Computed values

* Ba3I2O5Sc2 (space group I4/mmm, tetragonal): r2SCAN+rVV10 shifted to the HSE06 gap RI (long-wavelength limit) 2.03, clamped-ion dielectric permittivity ε(∞) 4.11, index of refraction n for 589 nm light 2.07, long-wavelength birefringence 0.019, optical birefringence at 589 nm 0.022, Abbe number Vd 31
* Al2Br8KRb (space group R-3, rhombohedral): r2SCAN+rVV10 shifted to the HSE06 gap RI (long-wavelength limit) 1.71, clamped-ion dielectric permittivity ε(∞) 2.91, index of refraction n for 589 nm light 1.73, long-wavelength birefringence 0.006, optical birefringence at 589 nm 0.007, Abbe number Vd 38
* C6H8CuN6O8 (space group P21/c, monoclinic): r2SCAN+rVV10 shifted to the HSE06 gap RI (long-wavelength limit) 1.81, clamped-ion dielectric permittivity ε(∞) 3.26, index of refraction n for 589 nm light 1.85, long-wavelength birefringence 0.456, optical birefringence at 589 nm 0.511, Abbe number Vd 23
* CdCl6Cu2Rb2 (space group C2/m, monoclinic): r2SCAN+rVV10 shifted to the HSE06 gap RI (long-wavelength limit) 1.81, clamped-ion dielectric permittivity ε(∞) 3.26, index of refraction n for 589 nm light 1.86, long-wavelength birefringence 0.056, optical birefringence at 589 nm 0.068, direct absorption edge (α = 1 μm⁻¹) 2.90 eV
* F9Hg2Rb3 (space group P-3m1, trigonal): r2SCAN shifted to the HSE06 gap RI (long-wavelength limit) 3.79, clamped-ion dielectric permittivity ε(∞) 14.4, index of refraction n for 589 nm light 0.44, long-wavelength birefringence 1.197, optical birefringence at 589 nm 0.313, direct absorption edge (α = 1 μm⁻¹) 0.47 eV
* C13H19ClO3 (space group P-1, triclinic): r2SCAN+rVV10 shifted to the HSE06 gap RI (long-wavelength limit) 1.64, clamped-ion dielectric permittivity ε(∞) 2.70, index of refraction n for 589 nm light 1.66, long-wavelength birefringence 0.048, optical birefringence at 589 nm 0.050, Abbe number Vd 62
* K4SnSe4 (space group Pnma): r2SCAN+rVV10 shifted to the HSE06 gap RI (long-wavelength limit) 2.04, clamped-ion dielectric permittivity ε(∞) 4.15, index of refraction n for 589 nm light 2.17, long-wavelength birefringence 0.019, optical birefringence at 589 nm 0.043, direct absorption edge (α = 1 μm⁻¹) 2.74 eV
* Na3PuS8Sc3 (space group R-3m, rhombohedral): r2SCAN shifted to the HSE06 gap RI (long-wavelength limit) 2.34, clamped-ion dielectric permittivity ε(∞) 5.46, index of refraction n for 589 nm light 2.58, long-wavelength birefringence 0.282, optical birefringence at 589 nm 0.493, direct absorption edge (α = 1 μm⁻¹) 2.22 eV
* Mg2PdO4 (space group Imma): r2SCAN shifted to the HSE06 gap RI (long-wavelength limit) 2.21, clamped-ion dielectric permittivity ε(∞) 4.90, index of refraction n for 589 nm light 2.33, long-wavelength birefringence 0.167, optical birefringence at 589 nm 0.181, direct absorption edge (α = 1 μm⁻¹) 3.16 eV
* Cl4InKMg (space group P21/m, monoclinic): r2SCAN+rVV10 shifted to the HSE06 gap RI (long-wavelength limit) 1.77, clamped-ion dielectric permittivity ε(∞) 3.12, index of refraction n for 589 nm light 1.81, long-wavelength birefringence 0.025, optical birefringence at 589 nm 0.025, Abbe number Vd 24
* Cl2GeY2 (space group P-3m1, trigonal): r2SCAN+rVV10 shifted to the HSE06 gap RI (long-wavelength limit) 3.30, clamped-ion dielectric permittivity ε(∞) 10.9, index of refraction n for 589 nm light 2.24, long-wavelength birefringence 0.945, optical birefringence at 589 nm 1.127, direct absorption edge (α = 1 μm⁻¹) 0.99 eV
* CoHgO8Pu2 (space group Cmmm, orthorhombic): r2SCAN+U shifted to the HSE06 gap RI (long-wavelength limit) 2.58, clamped-ion dielectric permittivity ε(∞) 6.64, long-wavelength birefringence 0.572, optical birefringence at 589 nm 0.055, direct absorption edge (α = 1 μm⁻¹) 1.99 eV, theoretical absorption onset relative to the band gap 0.08 eV